Computed values

## otherwise H-covered Si(001)-2×1, calculated in a cell of four dimers, reaction Cl* + H* → HCl(g) (recombinative desorption) at neighbouring atoms of two dimers in one row (Si-Cl and Si-H), 1.18 nm² cell
transition-state theory on RPBE//r2SCAN+rVV10 results
remark: r2SCAN+rVV10 missed its lab check on barriers; a lower path may exist; the saddle may be that of another motion
log10 of the rate constant of crossing the barrier in s⁻¹ (400 °C): -6.6
log10 of the rate constant of crossing the barrier in s⁻¹ (600 °C): -1.7
log10 of the rate constant of crossing the barrier in s⁻¹ (800 °C): 1.4
log10 of the rate constant of crossing the barrier in s⁻¹ (1000 °C): 3.5

## (101) face of α-cristobalite (SiO₂) bearing 4.9 single silanols (≡Si–OH) per square nanometre, reaction O-H* + SiMeCl3 → O-SiMeCl2* + HCl (first ligand exchange), periodic cell with a 1.63 nm² cross section
transition-state theory on HSE06-D3(BJ)//r2SCAN+rVV10 with a ωB97M-V cluster correction results
remark: r2SCAN+rVV10 missed its lab check on barriers
log10 of the rate constant of crossing the barrier in s⁻¹ (from the adsorbed state, 300 °C): 3.9
log10 of the rate constant of crossing the barrier in s⁻¹ (from the adsorbed state, 400 °C): 5.0